Calculated properties

r2SCAN gives eta-Ti3NiAl2N an interband imaginary permittivity ε″ at 3 eV of 13 and an interband imaginary permittivity ε″ at 5 eV of 11.

r2SCAN predicts that ScTiRh6 (P4/mmm) has a maximum ρλ over the transport axes of 8.53 ×10⁻¹⁶ Ω m².

r2SCAN predicts that Nb6ZnIn (Cmmm) has a modulus of rigidity of 60.1 GPa, a modulus of elasticity in tension of 161 GPa, a Poisson's ratio (μ) of 0.34, a density of 8.58 g/cc, a bulk modulus of 164 GPa and a Ranganathan–Ostoja-Starzewski anisotropy index of 1.4.

HSE06 gives Cs3Mn2O4 (P21/c) a theoretical VBM–CBM gap of 2.7 eV.

r2SCAN gives Ti3RhN (Cmcm) a Ti 3d projected DOS at the Fermi level (states/eV per Ti atom) of 0.52, a Rh 4d projected DOS at the Fermi level (states/eV per Rh atom) of 0.20 and a N 2p projected DOS at the Fermi level (states/eV per N atom) of 0.030.

r2SCAN predicts that TaMo5 (C2/m) has a ratio of absorption cross-section to particle volume for a small sphere suspended in water at wavelengths of 400 to 700 nm of 9.4 μm²/μm³ and a ratio of absorption cross-section to particle volume for a small sphere suspended in water at wavelengths of 700 to 1350 nm of 4.1 μm²/μm³.

r2SCAN predicts that Y6RhO12 (R-3) has an electron effective mass in the ab plane of 17 m_e and a c-axis electron effective mass of 26 m_e.

HSE06 predicts that SrMn4O8 (C2/m) has a theoretical VBM–CBM gap of 2.5 eV.

r2SCAN gives K2Tl2PtO6 (C2/m) a modulus of rigidity of 33.1 GPa, a modulus of elasticity in tension of 86.0 GPa, a Poisson's ratio (μ) of 0.30, a density of 7.31 g/cc, a bulk modulus of 65.3 GPa and a Ranganathan–Ostoja-Starzewski anisotropy index of 1.7.

HSE06 gives RbSrHgBi (F-43m) a theoretical minimum direct energy gap of 1.22 eV, a theoretical electronic band gap Eg with SOC included of 0.70 eV and a theoretical minimum vertical band gap in the presence of SOC of 0.70 eV.

r²SCAN shifted to the HSE06 gap gives Bi2SiO5 (Pnma) a direct optical absorption onset E_onset at 1 μm⁻¹ of 4.34 eV, a theoretical onset–gap separation (E_onset − E_gap) of 0.57 eV, a direct optical absorption onset E_onset at 10 μm⁻¹ of 4.65 eV, an α at 589 nm (direct transitions only) of 0.00 per μm and an ideal solar cell efficiency for a 0.5 μm thick absorber with direct absorption only of 0.0 %.

r2SCAN gives Hf2ZnN (R-3m) a volume of 15 Å3/atom.

r2SCAN predicts that La9B3C6I5 (Pmmn) has a Bader partial charge averaged over La sites of 1.55 e, a Bader partial charge averaged over B sites of 1.26 e, a Bader partial charge averaged over C sites of -2.30 e and a Bader partial charge averaged over I sites of -0.79 e.

r2SCAN predicts that Fe2Rh3Pt3 (Pmmm) has a ħω_p of 5.41 eV, a root mean square (RMS) electron velocity on the Fermi surface of 5.20 ×10⁵ m/s, a ρλ of 9.49 ×10⁻¹⁶ Ω m², a minimum plasma frequency of 5.36 eV, a largest principal plasma frequency of 5.45 eV and a resistivity–mean free path product along the best axis of 9.38 ×10⁻¹⁶ Ω m².

r2SCAN gives Cu2MnSnSeS3 (Cm) a pressure coefficient of the band gap dE_g/dP of 28.6 meV/GPa, a theoretical hydrostatic deformation potential of the gap (dE_g/dlnV) of -1.98 eV, a theoretical change in the smallest direct energy gap per unit volumetric strain of -1.98 eV, a d(log moment)/d(log volume) of 0.10 and a bulk modulus of 69.3 GPa.

r²SCAN+U predicts that BaMnTeO6 (P312) has a formation energy relative to the convex hull of 0.0 meV/atom, a density of 5.23 g/cc and a formation energy per atom including spin-orbit coupling of -2.038 eV/atom.

r2SCAN gives Ca4MgIn5 (P4/mmm) a real part of the dielectric function at 633 nm of -12 and an imaginary part of the relative permittivity at 633 nm of 11.

r²SCAN+U shifted to the HSE06 gap predicts that Ni2Fe3W(PO4)6 (R3) has a refractive index for 589 nm light polarised normal to the c axis of 1.97 and an index of refraction for c-polarized light (589 nm) of 2.10.

r2SCAN predicts that NiGa2Se4 (P1) has an elastic modulus c24 of -5.3 GPa, an elastic modulus c25 of 0.7 GPa, an elastic modulus c26 of 1.7 GPa, an elastic modulus c34 of 6.6 GPa, an elastic modulus c35 of -0.3 GPa and an elastic modulus c36 of -0.7 GPa.

r²SCAN+U shifted to the HSE06 gap gives V4O7F5 (P1) a refractive index for 589 nm light polarised at an angle of 45° to the b-axis of 2.19, a 589 nm refractive index along an indicatrix axis inclined at 27° to a of 2.25 and a principal refractive index at 589 nm (axis inclined 57° to c) of 2.48.

r2SCAN gives Cs2CdSnO4 (I-4) a volume of 21 Å3/atom.

r2SCAN gives Zr2Pd2Zn (P4/mbm) a real part of the dielectric function at 633 nm of 4.3 and an imaginary part of the relative permittivity at 633 nm of 17.

r²SCAN+rVV10 predicts that Ba2NiNpS5 (Cmc21) has a ΔEf of -1.8 eV/atom.

r2SCAN gives HfFe5B2 (Immm) a shortest Fe–B bond length of 2.16 Å and a shortest Hf–B bond length of 2.56 Å.